Calculated properties

| Formula | System | Theory | Remark | Result |
|---|---|---|---|---|
| reaction AlI3* → AlI2* + I* on Al-terminated θ-CuAl2(001) precovered with 2.2 acac per nm² | 1.83 nm² cell, acac: acetylacetonate | RPBE//rev-vdW-DF2 | the layer rearranges into a higher form than its reference, and a lower one may exist; the layer has a lower arrangement that the search missed; the surface itself rearranges; the reactant is unbound in this method, so this means little; the top lies below the separated reactants or products | activation barrier from the adsorbed reactant -0.24 eV |
| amorphous In-Ga oxide (In:Ga = 1:5) | O atom (of a hydroxyl; neighbours Ga at 2.07 Å (which has 5 O), In at 2.24 Å (6 O), In at 2.26 Å (6 O); H at 0.978 Å; 0.98 Å from the defect) at interstitial H (charge +1; as a hydroxyl; nearest metals In at 2.4 Å, Ga at 2.5 Å, In at 2.6 Å, Ga at 3.0 Å and Ga at 3.4 Å), 1 eV broadening, energy scale calibrated to ZnO's measured peak | r2SCAN with a full core hole | such values missed their lab check; a learned potential made the glass | onset of the O K-edge absorption (where the cross-section reaches 0.25 Mb) 533.80 eV; centroid of the O K-edge absorption (over 528 to 548 eV) 539.52 eV; peak energy of the O K-edge absorption (1st of 3 peaks) 535.9 eV; peak energy of the O K-edge absorption (2nd of 3 peaks) 539.4 eV; peak energy of the O K-edge absorption (3rd of 3 peaks) 542.0 eV |